Computed values

ZrSnPtS6 (zirconium tin platinum sulfide) in P-31c, trigonal was studied in r2SCAN+rVV10, where its V/N equals 22 A^3/atom. Within DFT (r2SCAN), Ba2ZnO2Cl2 in C2/m, monoclinic is found to have a V/N of 23 A^3/atom. Within r2SCAN0, BaCuPO4 in I-4, tetragonal is found to have a V/N of 17 A^3/atom. Within hybrid DFT (HSE06), MnGa2Al6 in P-62m (+1% uniaxial strain along [0001]) is found to have a V/N of 16 A^3/atom.